{"compound": "a Si dangling bond (backed by three C) near the interface of SiO2 on the polar faces of 4H-SiC", "system": "0.8 Å into the 4H-SiC from interface 1, the Si face, (0001), of 4H-SiC against SiO2, total charge 0, reaction: Si-H + H′2 → Si-H′ + HH′", "method": "r2SCAN", "remark": "one path at one site in one model; an end point may not be fully relaxed; the products have a lower arrangement; the same calculation in HSE06 missed its lab check", "reverse reaction barrier [eV]": 2.65}
{"compound": "orthorhombic HfO2", "space_group": "Pca2_1", "system": "La_Hf-Si_Hf, charge 0, spin 1/2, about C1 symmetry, nucleus: Hf with 7 O at 2.05 to 2.31 Å, 2.16 Å from the atom with the most spin", "method": "r2SCAN on HSE06 geometries", "remark": "a lower, rearranged state exists; the electron may be partly the host's own", "∫(ρ↑ − ρ↓) dV over the atom's Voronoi cell [electrons]": 0.002}
{"compound": "wurtzite-type Al0.75Sc0.25N with magnesium substituted on 8.33% and titanium on 8.33% of the cation sites", "system": "cell relaxed to zero stress, single Al28Sc12Ti4Mg4N48 SQS, all units switched together via the layered hexagonal phase", "method": "HSE06 on r2SCAN+rVV10 geometries", "computed band-gap energy (at the transition state) [eV]": 2.39}
{"compound": "aqueous cleavage of the Si-O bond of SiF-O at a bridgehead of the cage Si(OSiH2O)3SiH (a cluster model of SiO2) by H3PO4", "system": "3 additional explicit water molecules, 1 M etchant, associative mechanism", "method": "r2SCAN-D4/SMD//B3LYP-D4", "remark": "this method missed its lab check", "Gibbs free energy of the reactant complex relative to the separated reactants at 25 °C [kJ mol⁻¹]": 29.8, "Gibbs energy of activation Δ‡G for TS1 measured from the isolated reactants (formation of the Si-O bond, 25 °C) [kJ mol⁻¹]": 57.8, "free energy of the adduct intermediate relative to the isolated reactants at 25 °C [kJ mol⁻¹]": 42.0, "G(TS2) − G(separated reactants) for Si–O bond breaking with H transfer at 25 °C [kJ mol⁻¹]": 52.5, "G(product complex) − G(separated reactants) at 25 °C [kJ mol⁻¹]": 6.6}
{"compound": "amorphous ternary oxide containing indium and zinc in a mole ratio of 1 to 2", "system": "O atom (neighbours Zn at 1.96 Å (which has 4 O), Zn at 1.99 Å (4 O), Zn at 1.99 Å (5 O), In at 2.19 Å (4 O); 2.51 Å from the defect) at an O vacancy with one H 2.9 Å away (charge -1; as H on metal; the missing O was bonded to 1 In and 3 Zn; the metals nearest to the vacant site are Zn at 1.5 Å, Zn at 1.6 Å, Zn at 1.9 Å, In at 2.7 Å and In at 2.9 Å)", "method": "r2SCAN ΔSCF", "remark": "not checked against measurements; a learned potential made the glass; metals trap two of the electrons, and in HSE06 such forms are almost never as stable as charge +1; without the cell's charged background, about 0.2 eV higher per unit of positive charge", "O 1s BE shift vs. mean O BE of the defect-free film [eV]": -0.03}
{"compound": "GaAlSb2", "space_group": "P-4m2", "system": "interstitial B, an ordered alloy, in the growth that favours it most, with chemical potentials relative to the elements of 0 eV for B", "method": "r2SCAN+rVV10 with HSE06 band edges", "remark": "a lower state may be missing; the defect may not keep this charge in a larger cell; not checked against measurements", "E_form at the VBM (q = +2) [eV]": 3.69}
{"compound": "dissociation of adsorbed CH3CH2OH into adsorbed CH3CHOH and H on Mo(110) with 1.7 preadsorbed ethylbenzene molecules per nm²", "system": "1.75 nm² cell, PhEt: ethylbenzene", "method": "harmonic transition-state theory on RPBE//rev-vdW-DF2", "remark": "the search may have missed a lower arrangement of the layer; the reactant is unbound in this method, so this means little", "log10 of the rate constant of the forward reaction in s⁻¹ at 200 °C": 1.6, "log10 of the rate constant of the forward reaction in s⁻¹ at 300 °C": 3.4, "log10 of the rate constant of the forward reaction in s⁻¹ at 400 °C": 4.6}
{"compound": "hexagonal La2O3", "system": "Al_La-Zr_La, charge -1, atom: Al with 4 O at 1.77 to 1.83 Å, 1 Zr at 3.17 Å and 2 La at 3.23 Å, part of the defect", "method": "PBEsol ΔSCF on r2SCAN geometries", "remark": "such values missed their lab check, which had only other elements", "Al 2p BE shift referenced to the aluminum-on-lanthanum defect with charge 0 [eV]": -0.24}
{"compound": "reaction Ti(N(CH3)2)3(Cp)* → Ti(N(CH3)2)2(Cp)* + N(CH3)2* on Si-terminated C54-TiSi2(111) precovered with 4.4 I per nm²", "system": "in-plane cell area 1.82 nm²", "method": "rev-vdW-DF2", "remark": "the layer rearranges into a higher form than its reference, and a lower one may exist", "transition-state Ti–N bond length for the bond being broken [Å]": 3.74, "magnitude of the TS imaginary frequency with the slab atoms held fixed [cm⁻¹]": 137, "net Bader charge of the adsorbate at the transition state [e]": -0.17, "ΔZPE‡ (forward) [eV]": 0.04}
{"compound": "the gas-phase protolysis Hf(N(CH3)2)4 + H2O2 → Hf(N(CH3)2)3(OOH) + HN(CH3)2", "method": "ωB97X-D3(BJ)", "Hf-O distance (new bond, first product) [Å]": 2.06, "Mayer's bond order for the new hafnium-oxygen bond in the first-listed product": 1.12, "Hirshfeld stockholder charge on the first product's hafnium atom [e]": 0.69, "newly formed H–N bond distance in product 2 [Å]": 1.01, "Mayer bond order of the second product's new hydrogen–nitrogen bond": 0.98}
{"compound": "antipolar Pbca ZrO2 (001) slab in vacuum (6 cation layers)", "system": "indexed on a 10.1 × 5.3 × 5.1 Å cell, bare, doped with 2 N for O and 1 O vacancy per 53 Å² cell, dopants in the middle layers", "method": "one-shot HSE06 on r2SCAN+rVV10 orbitals and geometries", "remark": "not checked against measurements; the doped film is only metastable; the k-mesh can miss a band edge", "ionization potential (IP) at the face with the higher vacuum level [eV]": 7.20, "depth of the valence band maximum below the lower of the two surface vacuum levels [eV]": 6.43, "higher-vacuum-level-side electron affinity [eV]": 2.95, "electron affinity χ at the face with the lower vacuum level [eV]": 2.19, "computed band-gap energy (counting any surface states) [eV]": 4.24}
{"compound": "OH⁻(aq) cleavage of the Si-B linkage in SiF3-BH3⁻, a cluster representing boron-doped silicon", "system": "3 additional explicit water molecules, 1 M etchant, associative mechanism", "method": "LC-ωPBE-D3(BJ)/SMD//B3LYP-D4", "remark": "this method missed its lab check; continuum solvation is poor at so high a charge", "activation free energy at 25 °C (largest rise from the reactants or any earlier minimum) [kJ mol⁻¹]": 113.4, "lg(k/s⁻¹) per bond from Eyring theory at 25 °C and c(etchant) = 1 mol/L": -7.1}
{"compound": "cubic GaAs", "space_group": "F-43m", "system": "Bi_As at the As core of the perfect 60° dislocation, Burgers vector 1/2⟨110⟩, line along ⟨110⟩, glide plane (111), core structure: glide set, with a 5/7 ring and a single period, one defect per 16.0 Å of line", "method": "r2SCAN", "Bi nearest-neighbour distance at the dislocation core (q = 0) [Å]": 2.67, "Löwdin charge on Bi at the dislocation core in charge state 0 [e]": 0.20, "lowest-energy site to core center distance (q = 0) [Å]": 3.5, "percentage excess in Voronoi volume, in the pristine core, at its preferred site in charge state 0 [%]": 9.4}
{"compound": "gaseous AsCl2(NHtBu)", "system": "name: (tert-butylamino)dichloroarsine", "method": "G0W0@ωB97X-D3(BJ)//ωB97X-D3(BJ)", "remark": "not checked against measurements", "BE of occupied level 18 (levels counted from the highest, degeneracies grouped) [eV]": 22.8, "BE of occupied level 19 (levels counted from the highest, degeneracies grouped) [eV]": 24.5, "BE of occupied level 20 (levels counted from the highest, degeneracies grouped) [eV]": 24.7, "BE of occupied level 21 (levels counted from the highest, degeneracies grouped) [eV]": 25.8, "BE of occupied level 22 (levels counted from the highest, degeneracies grouped) [eV]": 28.3}
{"compound": "hexagonal Ti5Si3", "space_group": "P6_3/mcm", "system": "vacancy-mediated migration of Ga, on the Ti sublattice, in a pair with one Ti vacancy", "method": "r2SCAN", "m_Ga, lowest-energy state [μB]": 0, "defect-induced volume change upon relaxation, lowest-energy state [Å3]": -6.3, "minimum Ga-Si distance in the ground state [Å]": 2.57, "minimum Ga-Ti distance in the ground state [Å]": 3.00}
{"compound": "the gas-phase dissociation Hf(NMe2)3(OAc) → Hf(NMe2)3 + OAc", "method": "PBE0-D3(BJ)//ωB97X-D3(BJ)", "remark": "not checked against measurements", "dissociation energy at 0 K [eV]": 5.61}
{"compound": "SiBrCl2(ads) → SiCl2(ads) + Br(ads) on tetragonal MoSi2(110) (Mo/Si termination)", "method": "harmonic transition-state theory on r2SCAN+rVV10//rev-vdW-DF2", "remark": "the same calculation in rev-vdW-DF2 missed its lab check on barriers", "log10 of the rate constant of the forward reaction in s⁻¹ at 200 °C": 12.9, "log10 of the rate constant of the forward reaction in s⁻¹ at 300 °C": 12.9, "log10 of the rate constant of the forward reaction in s⁻¹ at 400 °C": 12.9, "log₁₀(k_−1/s⁻¹), reverse step, per site with θ = 1 for each reacting adsorbate, T = 300 °C": 10.0}
{"compound": "Al-terminated Ni2Al3(10-11) with an adlayer of CH3CH(CH2)CH3", "system": "in-plane cell area 1.21 nm²", "method": "RPBE//rev-vdW-DF2", "remark": "not checked against measurements; the surface itself rearranges; a forced packing, past saturation", "mean reaction energy per adsorbate for forming the adlayer from CH4(g) and H2(g), at 7.4 nm⁻² [eV]": 5.83}
{"compound": "tetragonal P42/nmc phase of Hf0.5Zr0.5O2 with Al (3.12% of cation sites) and Gd (3.12% of cation sites), charge-balanced by vacancies on 1.56% of the O sublattice", "system": "cell and ions relaxed to zero stress, single Hf15Zr15AlGdO63 SQS cell", "method": "r2SCAN+rVV10", "effective CN of Al": 4.0, "mean bond length around Al [Å]": 1.811, "effective CN of Hf": 6.4, "mean bond length around Hf [Å]": 2.127, "effective CN of Zr": 6.6, "mean bond length around Zr [Å]": 2.145}
{"compound": "one Ru adatom at the triangular-microfaceted B step of the Ag(111) surface", "method": "transition-state theory on r2SCAN+rVV10", "remark": "this method missed its lab check on barriers; the adatom is metastable, as it's lower once it enters or rearranges the surface", "hop frequency per pathway for crossing the descending step at 25 °C [s⁻¹]": 94, "hop frequency per pathway for crossing the descending step at 100 °C [s⁻¹]": 11000, "hop frequency per pathway for crossing the descending step at 250 °C [s⁻¹]": 2.5e+06, "hop frequency per pathway for crossing the descending step at 400 °C [s⁻¹]": 5.1e+07}
{"compound": "third transition state in the aqueous cleavage of the Ta-O bond of TaO(OH)2-OTaO(OH)2 (a cluster model of Ta2O5) by oxalic acid", "system": "3 further explicit waters, etchant at 1 mol/L, a path on which the metal first binds the new group; at this point: 2 H transfers", "method": "ωB97M-V/SMD//B3LYP-D4", "Ta(central)–O(leaving) Wiberg index": 0.69, "IAO charge on the central Ta atom [e]": 2.01, "intrinsic atomic orbital (IAO) charge of the departing oxygen [e]": -0.83}
{"compound": "monoclinic Ga2O3", "system": "Mg_Ga-V_Ga, at Ga sites with 4 O neighbors (average 1.84 Å) and 6 O neighbors (average 2.00 Å), spin moment 2 μB in the -2 charge state and 1 μB in the -3 charge state, with the -2 charge state in a metastable structure", "method": "HISS", "remark": "the pair isn't bound at some charges; an unsure charge correction; the host also self-traps holes; its two charges lie on unlike sites; such values missed their lab check", "vertical emission energy for recombination of a valence band hole with the defect in charge state -3 [eV]": 0.98, "vertical absorption energy for exciting a valence band electron to the defect at charge -2 [eV]": 4.02}
{"compound": "amorphous indium gallium zinc oxide with an atomic ratio of In:Ga:Zn = 3:1:1", "system": "Zn atom (bonded to 4 O; 2.54 Å from the defect) at interstitial H (charge +1; as a hydroxyl; nearest metals In at 2.4 Å, Zn at 2.5 Å, Zn at 2.6 Å, In at 2.6 Å and In at 2.6 Å)", "method": "r2SCAN", "remark": "such values missed their lab check; a learned potential made the glass", "⁶⁷Zn quadrupole coupling C_Q (eQV_zz/h) [MHz]": 24.6, "asymmetry parameter η of the electric field gradient tensor": 0.80}
{"compound": "bare Co(0001)", "system": "ordered monolayer of the alkyne C20H38 (R-C≡CH → RCC* + ½ H2, R = octadecyl), 5.44 molecules per nm², 2 per cell", "method": "optB88-vdW on rev-vdW-DF2 geometries", "remark": "this kind of calculation missed its lab check; such changes were mostly too negative; noisy by about 0.05 eV", "ΔWF upon coating [eV]": -1.37}